- Sc2GeSe [R-3m, No. 166]: Boltzmann equation in r²SCAN relative coherence contribution to the lattice thermal conductivity at 300 K (BTE, r2SCAN) 0.91 %, mean relative spectral width of the phonon modes at 300 K from Boltzmann transport theory at the r²SCAN level 0.62 %
- zircon-type ScPO4 [I41/amd, No. 141]: Boltzmann equation in r²SCAN relative coherence contribution to the lattice thermal conductivity at 300 K (BTE, r2SCAN) 3.77 %, anisotropy factor κ_lat(max)/κ_lat(min) at T = 300 K from the BTE with the r2SCAN meta-GGA 1.55, smallest principal value of the lattice thermal conductivity tensor at 300 K from the Boltzmann transport equation with r²SCAN 14.41 W/m-K, mean relative spectral width of the phonon modes at 300 K from Boltzmann transport theory at the r²SCAN level 1.09 %, average lattice thermal conductivity at 300 K (r2SCAN) 17.0 W/m-K